## Nb2SrKO6F (Immm)
r²SCAN results
shear modulus G: 41.5 GPa
elastic modulus (E): 106 GPa
ν: 0.27
theoretical density: 4.27 g cm⁻³
bulk modulus: 66.9 GPa
A_U: 2.7